First-principles data

crystal, space group, functional, result
Ge3P4, #215, "r2SCAN+rVV10, averaged at 300 K", ⟨m_h*⟩ 0.38 mₑ
Li5O5Ta, #12, "r2SCAN, without spin-orbit coupling, averaged at 300 K, over all directions", ⟨m_h*⟩ 2.04 mₑ
Na2O6SnTe, #14, "r2SCAN, averaged at 300 K, over all directions", ⟨m_h*⟩ 4.62 mₑ
Tl3NbSe4, I-43m, "r2SCAN, averaged at 300 K, over all directions", ⟨m_h*⟩ 0.78 mₑ
CdMgSe4Zn2, #121, "r2SCAN+rVV10, without spin-orbit coupling, averaged at 300 K, over all directions", ⟨m_h*⟩ 0.81 mₑ
Na2TiP2, Ibam, "r2SCAN, averaged at 300 K, over all directions", ⟨m_h*⟩ 0.70 mₑ
CuGaMnS3, #8, "r2SCAN+rVV10, without spin-orbit coupling, averaged at 300 K, over all directions", ⟨m_h*⟩ 1.22 mₑ
YAP (AlO3Y), -, "r2SCAN+rVV10, averaged at 300 K", ⟨m_h*⟩ 2.27 mₑ
β-CdP2, -, "r2SCAN, without spin-orbit coupling, averaged at 300 K, over all directions", ⟨m_h*⟩ 0.94 mₑ
Al2Ge2O7, #15, "r2SCAN+rVV10, averaged at 300 K", ⟨m_h*⟩ 6.00 mₑ
Ga3SiCN3, Pmn21, "r2SCAN+rVV10, without spin-orbit coupling, averaged at 300 K, over all directions", ⟨m_h*⟩ 1.01 mₑ
Al2AuCuO4, #187, "r2SCAN, averaged at 300 K, over all directions", ⟨m_h*⟩ 0.83 mₑ
Cu4Mo5O17, #2, "r2SCAN, averaged at 300 K, over all directions", ⟨m_h*⟩ 7.01 mₑ
Ca2GeO4, #227, "r2SCAN+rVV10, averaged at 300 K", ⟨m_h*⟩ 3.57 mₑ
alpha-Al4C4Si, -, "a calculation of effective masses (r2SCAN on HSE06's structure, without spin-orbit coupling)", ⟨m_h*⟩ 2.43 mₑ; hole effective mass in the lightest direction 1.70 mₑ; hole effective mass in the heaviest direction 16.91 mₑ; hole DOS mass 5.26 mₑ; energy separation to the next band at the valence band maximum 0.00 eV; minimum energy spacing between the highest and second-highest valence bands near the band edge 0.00 eV
chalcopyrite CuAlSe2, I-42d, "r2SCAN, averaged at 300 K, over all directions", ⟨m_h*⟩ 0.99 mₑ